Calculated properties

Compound  Space group  Case  Method  Result
Co1 Fe1 Mn1 Ni1  P3m1  -  DFT (PBEsol)  calculated E$_g$ 0.0 eV
VPt2Pd  P21/m  -  DFT (PBE)  formation energy -0.4 eV per atom
Ba1 O6 Sr1 Zr2  P4/mmm  +3% biaxial strain in the (001) plane  DFT (r2SCAN)  mean in-plane stress σ$_∥$ (positive = tensile) 9.568 GPa
C1 Mo1 N1 Nb1  R3m  -3% biaxial strain in the (0001) plane  DFT (PBE)  cell volume per atom 11 Å^3/atom
Ge2 In1 Sb1 Te5  R3m  -  rev-vdW-DF2  formation energy -0.1 eV per atom
Co1 Ir2 O6  C2/c  -  DFT (r2SCAN)  highest spin moment of any atom 2.590 μ_B
In1 N3 Y2  P-3m1  -  PET-OMat-S+D3(BJ) (machine-learned potential)  formation energy -1.3 eV per atom
O4 Si1 Sn1  P2$_1$  -1.6% biaxial strain in the (100) plane  MACE-MPA-0 (machine-learned potential)  ΔE vs. the undeformed cell 1.337 meV per atom; mean in-plane stress σ$_∥$ (positive = tensile) -0.719 GPa
Fe7Ge4  P-6m2  -  CHGNet 0.3.0 (machine-learned potential)  cell volume per atom 13 Å^3/atom
Sb2 Se3  -  two-dimensional crystal  PBE+D3(BJ)  lowest optical-branch frequency at the BZ center (negative for an imaginary mode) 51.65 cm^-1
F8 Fe1 Mg3  Cmmm  -  MACE-MPA-0 (machine-learned potential)  lowest optical-branch frequency at the BZ center (negative for an imaginary mode) 95.23 cm^-1
Al1 Ga1 In1 Sb3  P3m1  +3.6% uniaxial strain along [11-20]  DFT (PBEsol)  cell volume per atom 31 Å^3/atom